## wurtzite AlN doped with Sc (50% of all cation sites), with the dopants filling adjacent c-planes in sequence, no applied stress or strain, modeled with an Al24Sc24N48 cell
DFT (r2SCAN) results
remark: the same calculation in r2SCAN+rVV10 missed its lab check
squared thickness-mode coupling factor k_t²: 10.4 %

## clean RuAl(110) surface, I atom (bonded to Ti, and to 2 Ru of the surface; one of 3 alike) of intact adsorbed TiI4, surface concentration Γ = 1.00 nm⁻²
PBEsol ΔSCF on r²SCAN+rVV10 geometries results
remark: not checked against measurements; partly dissociated, with a bond stretched by over 18%; at best metastable, as a reacted form is lower
core-level I 3d5/2 binding-energy shift (relative to I bonded to Ti in gaseous titanium tetraiodide, after adding the adsorbate-free surface's work function): -1.35 eV